Computed values

Task: estimate the PET-OMat-S (machine-learned potential) result for Rb2PdCdHgCl8 in Cm (remark: doubtful: the cell and its end members may not have kept one structure).
Answer: mixing energy relative to Rb2PdHg2Cl8 and Rb2PdCd2Cl8 in the C2/m structure 4.241 meV per atom